Computed values

At the DFT-PBEsol level, Bi diffusion along the Σ11 (113)[1-10] symmetric tilt grain boundary in fcc Ir (remark: the same calculation in r2SCAN missed its lab check) shows a vacancy-mediated migration barrier of substitutional Bi on Ir sites along [1-10], as an Bi–vacancy pair of 2.79 eV and a vacancy-mediated migration barrier of substitutional Bi on Ir sites along [33-2], as an Bi–vacancy pair of 3.69 eV.